Simulation summary

Q: What does r²SCAN+rVV10 give for Fm-3m TiN(100) on Fm-3m Ar(100) (remark: this method failed a lab check: work of separation)?
A: The interface separation energy is 0.180 J/m^2.

Task: estimate the r²SCAN+rVV10 result for a cubic FeCo (110)/cubic Fe (110) junction.
Answer: interface separation energy 5.96 J/m^2, minimum interfacial distance 2.45 Å and work function difference (FeCo minus Fe) -0.0314 eV

Task: estimate the r²SCAN+rVV10 result for an orthorhombic VB (010)/tetragonal BaTiO3 (100) junction.
Answer: minimum interfacial distance 1.86 Å and interface dipole potential -0.466 eV

Task: estimate the r²SCAN+rVV10 with HSE06 band edges result for the interface between Pd (001) and NaCl (001).
Answer: electron injection barrier 2.84 eV

Q: What does r²SCAN+rVV10 give for P21/c Sr2B2O5(001) on Fm-3m CaF2(110)?
A: The interface separation energy is 1.58 J/m^2, the minimum interfacial distance is 2.25 Å and the interface dipole potential is 0.294 eV.

Task: estimate the HSE06+SOC result for the interface of In0.1875Al0.4375Ga0.375As with GaP0.1875As0.8125, strained to GaAs (001).
Answer: conduction band offset E_c(GaP0.1875As0.8125) − E_c(In0.1875Al0.4375Ga0.375As) -0.119 eV, valence band offset E_v(In0.1875Al0.4375Ga0.375As) − E_v(GaP0.1875As0.8125) -0.112 eV, calculated energy gap of In0.1875Al0.4375Ga0.375As 1.69 eV and calculated energy gap of GaP0.1875As0.8125 1.46 eV

Q: What does r²SCAN+rVV10 give for a B1 MgO (100)/cubic SiC2N4 (100) junction?
A: The minimum interfacial distance is 1.67 Å and the interface dipole potential is -3.57 eV.

Task: estimate the r²SCAN+rVV10 result for Cm AlGa3N4(010) [wurtzite (11-20)] on Amm2 BaTiO3(010).
Answer: interface separation energy 1.45 J/m^2, minimum interfacial distance 1.82 Å and interface dipole potential 1.15 eV